{"formula": "bare TiN(100) surface", "case": "MoCl5 adsorbed on a full inhibitor layer of phenylphosphonic acid (bound by PhPO3H2 → PC6H6O3* + ½ H2; 4.5 per nm²), less one molecule per cell,, 1.78 nm² cell", "xc": "optB88-vdW//r²SCAN+rVV10", "remark": "not checked against measurements; the adsorbed precursor is ionized, so this holds only at about one per cell", "molecular adsorption energy (negative if bound) [eV]": -1.96}
{"formula": "non-crystalline HfO₂ with 6.7 surface OH groups per square nanometer", "case": "trichloro(cyclopentadienyl)hafnium adsorbed on a full inhibitor layer of acetic acid (bound by AcOH + OH* → C2H3O2* + H2O; 6.7 per nm²), 1.19 nm² cell", "xc": "HSE06-D3(BJ)//r²SCAN+rVV10", "remark": "not checked against measurements; one patch of a glass that a learned potential made", "molecular adsorption energy (negative if bound) [eV]": -1.23}
{"formula": "bare Cu(111)", "case": "(1-ethyl-1,4-cyclohexadiene)(ethylbenzene)ruthenium adsorbed on a full inhibitor layer of acetic acid (bound by AcOH → C2H3O2* + ½ H2; 6.7 per nm²), less one molecule per cell,, 1.48 nm² cell", "xc": "rev-vdW-DF2//r²SCAN+rVV10", "remark": "not checked against measurements", "molecular adsorption energy (negative if bound) [eV]": -0.58}
{"formula": "clean (0001) facet of Co", "case": "tetraisopropoxohafnium adsorbed, 1.47 nm² cell", "xc": "optB88-vdW//r²SCAN+rVV10", "remark": "not checked against measurements", "molecular adsorption energy (negative if bound) [eV]": -2.24}
{"formula": "(0001)-oriented hexagonal La₂O₃ with a hydroxyl-terminated surface carrying 10.0 OH sites per nm²", "case": "bis(ethylcyclopentadienyl)ruthenium adsorbed on a full inhibitor layer of aniline (bound by aniline + OH* → C6H6N* + H2O; 3.3 per nm²), 1.20 nm² cell", "xc": "HSE06-D3(BJ)//r²SCAN+rVV10", "remark": "not checked against measurements; the slab has a lower form; the surface has many forms, and lower ones may exist", "molecular adsorption energy (negative if bound) [eV]": -0.86}
{"formula": "a-Si₃N₄ surface at coverages of 4.3 nm⁻² for F and 4.3 nm⁻² for NH", "case": "bis(cyclopentadienyl)ruthenium adsorbed, 1.16 nm² cell", "xc": "r²SCAN+rVV10", "remark": "not checked against measurements; one patch of a glass that a learned potential made; the slab has a lower form", "molecular adsorption energy (negative if bound) [eV]": -0.67}
{"formula": "OH-terminated a-WO₃ (4.1 OH/nm²) as a model for tungsten native oxide", "case": "H2 adsorbed on a full inhibitor layer of 3-hexyne (bound by hexyne + H* → C6H11*; 2.7 per nm²), 1.46 nm² cell", "xc": "r²SCAN+rVV10", "remark": "this method missed its lab check on layers' densities and losses; one patch of a glass that a learned potential made", "molecular adsorption energy (negative if bound) [eV]": -0.07}
{"formula": "amorphous MoO3 with 4.1 OH per nm² (a model of molybdenum's native oxide)", "case": "tricarbonyl(trimethylenemethane)ruthenium adsorbed on a full inhibitor layer of pyridine (bound by pyridine → C5H4N* + H*; 2.0 per nm²), 1.46 nm² cell", "xc": "rev-vdW-DF2//r²SCAN+rVV10", "remark": "not checked against measurements; a structure isn't fully relaxed; one patch of a glass that a learned potential made", "molecular adsorption energy (negative if bound) [eV]": -0.74}
{"formula": "disordered RuO2 layer on Ru(0001), with 3.8 OH per nm² (a model of ruthenium's native oxide)", "case": "tetrakis(dimethylamido)hafnium adsorbed on a full inhibitor layer of butanethiol (bound by BuSH + OH* → C4H9S* + H2O; 3.8 per nm²), less one molecule per cell,, 1.57 nm² cell", "xc": "rev-vdW-DF2//r²SCAN+rVV10", "remark": "not checked against measurements; includes a rearrangement of the surface; its electronic state is in doubt; one patch of a glass that a learned potential made; the reference layer relaxed to a lower form", "molecular adsorption energy (negative if bound) [eV]": -1.09}
{"formula": "clean (0001) facet of Ru", "case": "tricarbonyl(trimethylenemethane)ruthenium adsorbed on a full inhibitor layer of 1,3-diisopropylimidazol-2-ylidene (bound by IiPr → C9H15N2* + ½ H2; 1.9 per nm²), 1.57 nm² cell", "xc": "r²SCAN+rVV10", "remark": "not checked against measurements", "molecular adsorption energy (negative if bound) [eV]": -0.48}
{"formula": "clean (110) facet of Mo", "case": "MoO2Cl2 adsorbed on a full inhibitor layer of benzenethiol (bound by PhSH → C6H5S* + ½ H2; 2.0 per nm²), less one molecule per cell,, 1.54 nm² cell", "xc": "optB88-vdW//r²SCAN+rVV10", "remark": "not checked against measurements", "molecular adsorption energy (negative if bound) [eV]": -4.33}
{"formula": "bare W(110)", "case": "MoF6 adsorbed on a full inhibitor layer of aniline (bound by aniline → C6H6N* + ½ H2; 2.7 per nm²), 1.48 nm² cell", "xc": "optB88-vdW//r²SCAN+rVV10", "remark": "not checked against measurements", "molecular adsorption energy (negative if bound) [eV]": -2.14}
{"formula": "clean (111) facet of Pt", "case": "tricarbonyl(trimethylenemethane)ruthenium adsorbed on a full inhibitor layer of pyridine (bound by pyridine → C5H4N* + ½ H2; 4.2 per nm²), 1.67 nm² cell", "xc": "optB88-vdW//r²SCAN+rVV10", "remark": "not checked against measurements", "molecular adsorption energy (negative if bound) [eV]": -0.63}
{"formula": "Si₀.₅Ge₀.₅(100) surface with each dimer's Si bearing OH and its Ge bearing H, on alternate sides of the dimer row", "case": "tricarbonyl(trimethylenemethane)ruthenium adsorbed on a full inhibitor layer of (dimethylamino)trimethylsilane (bound by SiMe3(NMe2) + H* → SiC3H9* + C2H7N; 3.3 per nm²), less one molecule per cell,, 1.22 nm² cell", "xc": "optB88-vdW//r²SCAN+rVV10", "remark": "not checked against measurements; one random arrangement of the alloy", "molecular adsorption energy (negative if bound) [eV]": -0.74}
{"formula": "amorphous SiO2 with 4.1 OH per nm²", "case": "tricarbonyl(trimethylenemethane)ruthenium adsorbed on a full inhibitor layer of phenylphosphonic acid (bound by PhPO3H2 + OH* → PC6H6O3* + H2O; 3.4 per nm²), less one molecule per cell,, 1.45 nm² cell", "xc": "optB88-vdW//r²SCAN+rVV10", "remark": "not checked against measurements; one patch of a glass that a learned potential made; the slab has a lower form", "molecular adsorption energy (negative if bound) [eV]": -1.04}
{"formula": "Cu₂O(100) with 5.6 bridging OH per nm² (a model of copper's native oxide), carrying the product of O-H* + WF₆ → O-WF₅* + HF", "case": "H2 adsorbed, 1.43 nm² cell", "xc": "optB88-vdW//r²SCAN+rVV10", "remark": "not checked against measurements", "molecular adsorption energy (negative if bound) [eV]": -0.10}
{"formula": "clean (111) facet of Ir", "case": "tricarbonyl(trimethylenemethane)ruthenium adsorbed on a full inhibitor layer of aniline (bound by aniline → aniline*; 1.3 per nm²), 1.59 nm² cell", "xc": "r²SCAN+rVV10", "remark": "not checked against measurements", "molecular adsorption energy (negative if bound) [eV]": -0.98}
{"formula": "hydroxylated wurtzite ZnO(0001), with 5.6 bridging OH per nm²", "case": "MoCl5 adsorbed on a full inhibitor layer of aniline (bound by aniline + OH* → C6H6N* + H2O; 4.9 per nm²), 1.44 nm² cell", "xc": "HSE06-D3(BJ)//r²SCAN+rVV10", "remark": "not checked against measurements; the adsorbed precursor is ionized, so this holds only at about one per cell; the polar slab has an unscreened field", "molecular adsorption energy (negative if bound) [eV]": -0.97}
{"formula": "clean C54-TiSi₂(001)", "case": "H2O adsorbed on a full inhibitor layer of acetic acid (bound by AcOH → C2H3O2* + H*; 3.2 per nm²), 1.57 nm² cell", "xc": "optB88-vdW//r²SCAN+rVV10", "remark": "r2SCAN+rVV10 missed its lab check on layers' densities and losses; includes a rearrangement of the surface; the slab has a lower form", "molecular adsorption energy (negative if bound) [eV]": -0.85}